First-principles data

r²SCAN run on Ni2AgIn4 (R-3m) finished: single-crystal elastic constant C33 = 120.4 GPa, single-crystal elastic constant C44 = 35.76 GPa, Poisson's ratio (Voigt–Reuss–Hill average) = 0.347, polycrystalline longitudinal sound velocity = 3.798 km/s, isotropic aggregate VS = 1.838 km/s, Debye temperature from elastic constants = 226.9 K
GGA-PBEsol run on Ca₂SeF₂ (P3̄m1), cell parameters taken from Ca₂SF₂ finished: single-crystal elastic constant C33 = 153.8 GPa, single-crystal elastic constant C44 = 53.78 GPa, Poisson's ratio (Voigt–Reuss–Hill average) = 0.288, polycrystalline longitudinal sound velocity = 6.069 km/s, isotropic aggregate VS = 3.311 km/s, Debye temperature from elastic constants = 428.0 K
HSE run on Tl2SCl4Br2 (I4/mmm) finished: single-crystal elastic constant C33 = 21.14 GPa, single-crystal elastic constant C44 = 7.46 GPa, Poisson's ratio (Voigt–Reuss–Hill average) = 0.289, polycrystalline longitudinal sound velocity = 2.163 km/s, isotropic aggregate VS = 1.178 km/s, Debye temperature from elastic constants = 127.8 K
HSE run on Al₂Cr₃NbC₂ (P3m1) finished: single-crystal elastic constant C33 = 350.9 GPa, single-crystal elastic constant C44 = 168.7 GPa, Poisson's ratio (Voigt–Reuss–Hill average) = 0.221, polycrystalline longitudinal sound velocity = 8.240 km/s, isotropic aggregate VS = 4.930 km/s, Debye temperature from elastic constants = 717.3 K
r²SCAN run on Cu₃K₂RbSb₂ (R3̄m), cell parameters taken from RbK₂Cu₃As₂ finished: single-crystal elastic constant C33 = 71.16 GPa, single-crystal elastic constant C44 = 23.45 GPa, Poisson's ratio (Voigt–Reuss–Hill average) = 0.314, polycrystalline longitudinal sound velocity = 3.626 km/s, isotropic aggregate VS = 1.889 km/s, Debye temperature from elastic constants = 215.1 K
GGA-PBEsol run on Pt₂BaSi (P6₃/mmc) finished: single-crystal elastic constant C33 = 113.6 GPa, single-crystal elastic constant C44 = 19.15 GPa, Poisson's ratio (Voigt–Reuss–Hill average) = 0.360, polycrystalline longitudinal sound velocity = 3.460 km/s, isotropic aggregate VS = 1.619 km/s, Debye temperature from elastic constants = 193.2 K
GGA-PBEsol run on TiZnIn (P63/mmc) finished: single-crystal elastic constant C33 = 186.5 GPa, single-crystal elastic constant C44 = 72.59 GPa, Poisson's ratio (Voigt–Reuss–Hill average) = 0.255, polycrystalline longitudinal sound velocity = 5.086 km/s, isotropic aggregate VS = 2.916 km/s, Debye temperature from elastic constants = 374.0 K
rev-vdW-DF2 run on Pb₂TlF₅ (I4/mmm), cell parameters taken from CsPb₂F₅ finished: single-crystal elastic constant C33 = 20.62 GPa, single-crystal elastic constant C44 = 2.78 GPa, Poisson's ratio (Voigt–Reuss–Hill average) = 0.311
r²SCAN run on ZnPdPt₂Mg₄ (R3̄m) finished: single-crystal elastic constant C33 = 204.0 GPa, single-crystal elastic constant C44 = 32.70 GPa, Poisson's ratio (Voigt–Reuss–Hill average) = 0.355, polycrystalline longitudinal sound velocity = 4.176 km/s, isotropic aggregate VS = 1.982 km/s, Debye temperature from elastic constants = 264.3 K
r²SCAN run on Cu₄Au (I4/mmm) finished: single-crystal elastic constant C33 = 159.7 GPa, single-crystal elastic constant C44 = 79.78 GPa, Poisson's ratio (Voigt–Reuss–Hill average) = 0.390, polycrystalline longitudinal sound velocity = 4.209 km/s, isotropic aggregate VS = 1.786 km/s, Debye temperature from elastic constants = 257.3 K
LDA run on LiSrAs (P6₃/mmc) finished: single-crystal elastic constant C33 = 69.06 GPa, single-crystal elastic constant C44 = 40.20 GPa, Poisson's ratio (Voigt–Reuss–Hill average) = 0.181, polycrystalline longitudinal sound velocity = 4.831 km/s, isotropic aggregate VS = 3.016 km/s, Debye temperature from elastic constants = 351.4 K
GGA-PBEsol run on WV₂Ge₂ (P4/mbm) finished: single-crystal elastic constant C33 = 252.0 GPa, single-crystal elastic constant C44 = 121.3 GPa, Poisson's ratio (Voigt–Reuss–Hill average) = 0.315, polycrystalline longitudinal sound velocity = 5.602 km/s, isotropic aggregate VS = 2.909 km/s, Debye temperature from elastic constants = 401.5 K
LDA run on AsInS₂ (R3m) (remark: doubtful: it relaxed to a cell whose proportions differ from the given one's by over 8%) finished: single-crystal elastic constant C33 = 63.09 GPa, single-crystal elastic constant C44 = 20.54 GPa, Poisson's ratio (Voigt–Reuss–Hill average) = 0.272, polycrystalline longitudinal sound velocity = 3.810 km/s, isotropic aggregate VS = 2.134 km/s, Debye temperature from elastic constants = 254.5 K
r²SCAN run on Hf8Ru3Zn (P4/mmm) finished: single-crystal elastic constant C33 = 204.2 GPa, single-crystal elastic constant C44 = 84.41 GPa, Poisson's ratio (Voigt–Reuss–Hill average) = 0.276, polycrystalline longitudinal sound velocity = 4.314 km/s, isotropic aggregate VS = 2.398 km/s, Debye temperature from elastic constants = 299.4 K
GGA-PBEsol run on CuPt₅P (P4/mmm) finished: single-crystal elastic constant C33 = 338.7 GPa, single-crystal elastic constant C44 = 75.84 GPa, Poisson's ratio (Voigt–Reuss–Hill average) = 0.358, polycrystalline longitudinal sound velocity = 4.500 km/s, isotropic aggregate VS = 2.117 km/s, Debye temperature from elastic constants = 290.3 K
HSE run on Al₂BeSiN₄ (I4̄2m) finished: single-crystal elastic constant C33 = 361.6 GPa, single-crystal elastic constant C44 = 210.6 GPa, Poisson's ratio (Voigt–Reuss–Hill average) = 0.227, polycrystalline longitudinal sound velocity = 11.36 km/s, isotropic aggregate VS = 6.753 km/s, Debye temperature from elastic constants = 1057 K
r²SCAN run on ordered Cs₀.₅K₀.₅ZnP (P3̄m1), cell parameters taken from CsKZn₂As₂ finished: single-crystal elastic constant C33 = 46.02 GPa, single-crystal elastic constant C44 = 15.76 GPa, Poisson's ratio (Voigt–Reuss–Hill average) = 0.156, polycrystalline longitudinal sound velocity = 4.061 km/s, isotropic aggregate VS = 2.594 km/s, Debye temperature from elastic constants = 278.2 K
GGA-PBEsol run on Al₃MgBa (I4̄m2) finished: single-crystal elastic constant C33 = 86.99 GPa, single-crystal elastic constant C44 = 46.28 GPa, Poisson's ratio (Voigt–Reuss–Hill average) = 0.212, polycrystalline longitudinal sound velocity = 5.355 km/s, isotropic aggregate VS = 3.235 km/s, Debye temperature from elastic constants = 367.0 K
GGA-PBEsol run on CuMn₂Hf (P4/mmm) finished: single-crystal elastic constant C33 = 189.9 GPa, single-crystal elastic constant C44 = 76.34 GPa, largest single-site spin moment (m_max) = 2.412 μ_B
r²SCAN run on Al₂Cr₃ZrC₂ (P3m1) finished: single-crystal elastic constant C33 = 313.2 GPa, single-crystal elastic constant C44 = 137.9 GPa, Poisson's ratio (Voigt–Reuss–Hill average) = 0.212, polycrystalline longitudinal sound velocity = 7.876 km/s, isotropic aggregate VS = 4.761 km/s, Debye temperature from elastic constants = 677.9 K
GGA-PBEsol run on AgGaBa₂O₄ (P4/mmm), cell parameters taken from Ba₂ScAgO₄ finished: single-crystal elastic constant C33 = 134.7 GPa, single-crystal elastic constant C44 = 19.69 GPa, Poisson's ratio (Voigt–Reuss–Hill average) = 0.295, polycrystalline longitudinal sound velocity = 4.136 km/s, isotropic aggregate VS = 2.231 km/s, Debye temperature from elastic constants = 285.7 K
r²SCAN run on Sn₂Pt₅ (P4/mmm) finished: single-crystal elastic constant C33 = 246.4 GPa, single-crystal elastic constant C44 = 78.80 GPa, Poisson's ratio (Voigt–Reuss–Hill average) = 0.348, polycrystalline longitudinal sound velocity = 4.136 km/s, isotropic aggregate VS = 1.999 km/s, Debye temperature from elastic constants = 257.3 K
r²SCAN run on LaNbO4 (I41/amd) finished: single-crystal elastic constant C33 = 252.3 GPa, single-crystal elastic constant C44 = 32.10 GPa, Poisson's ratio (Voigt–Reuss–Hill average) = 0.359, polycrystalline longitudinal sound velocity = 5.756 km/s, isotropic aggregate VS = 2.701 km/s, Debye temperature from elastic constants = 355.8 K
r²SCAN run on AuMgCa₂N (P4/mmm) finished: single-crystal elastic constant C33 = 136.6 GPa, single-crystal elastic constant C44 = 31.90 GPa, Poisson's ratio (Voigt–Reuss–Hill average) = 0.274, polycrystalline longitudinal sound velocity = 4.660 km/s, isotropic aggregate VS = 2.598 km/s, Debye temperature from elastic constants = 318.2 K
GGA-PBEsol run on Cd₄Rh₂Mn (P4/mmm) finished: single-crystal elastic constant C33 = 127.6 GPa, single-crystal elastic constant C44 = 58.01 GPa, largest single-site spin moment (m_max) = 3.844 μ_B, Poisson's ratio (Voigt–Reuss–Hill average) = 0.377, polycrystalline longitudinal sound velocity = 4.027 km/s, isotropic aggregate VS = 1.791 km/s
BLYP run on PtIrSr₂Si₂ (P4̄m2) finished: single-crystal elastic constant C33 = 23.66 GPa, single-crystal elastic constant C44 = 25.23 GPa, Poisson's ratio (Voigt–Reuss–Hill average) = 0.174, polycrystalline longitudinal sound velocity = 3.204 km/s, isotropic aggregate VS = 2.014 km/s, Debye temperature from elastic constants = 225.3 K
r²SCAN run on AlAuSc₂ (P4/mmm) finished: single-crystal elastic constant C33 = 95.02 GPa, single-crystal elastic constant C44 = 66.17 GPa
GGA-PBEsol run on AgLaF₄ (P4/mmm) finished: single-crystal elastic constant C33 = 93.91 GPa, single-crystal elastic constant C44 = 11.77 GPa, Poisson's ratio (Voigt–Reuss–Hill average) = 0.368, polycrystalline longitudinal sound velocity = 4.261 km/s, isotropic aggregate VS = 1.946 km/s, Debye temperature from elastic constants = 261.5 K
GGA-PBEsol run on GaNb₄C₂ (R3̄m) finished: single-crystal elastic constant C33 = 323.8 GPa, single-crystal elastic constant C44 = 90.29 GPa, Poisson's ratio (Voigt–Reuss–Hill average) = 0.285, polycrystalline longitudinal sound velocity = 6.584 km/s, isotropic aggregate VS = 3.611 km/s, Debye temperature from elastic constants = 496.4 K
HSE run on LuKO₂ (P6₃/mmc), 10 GPa finished: single-crystal elastic constant C33 = 214.6 GPa, single-crystal elastic constant C44 = 54.29 GPa, Poisson's ratio (Voigt–Reuss–Hill average) = 0.270, polycrystalline longitudinal sound velocity = 5.605 km/s, isotropic aggregate VS = 3.144 km/s, Debye temperature from elastic constants = 430.8 K
r²SCAN run on Hf3ZrBi2As2 (P3m1) finished: single-crystal elastic constant C33 = 179.1 GPa, single-crystal elastic constant C44 = 99.61 GPa, Poisson's ratio (Voigt–Reuss–Hill average) = 0.275, polycrystalline longitudinal sound velocity = 4.160 km/s, isotropic aggregate VS = 2.320 km/s, Debye temperature from elastic constants = 272.0 K
GGA-PBEsol run on ZrScZn4 (P63mc), on the lattice of ScAgZn4 finished: single-crystal elastic constant C33 = 182.9 GPa, single-crystal elastic constant C44 = 64.24 GPa, Poisson's ratio (Voigt–Reuss–Hill average) = 0.284, polycrystalline longitudinal sound velocity = 5.431 km/s, isotropic aggregate VS = 2.983 km/s, Debye temperature from elastic constants = 397.8 K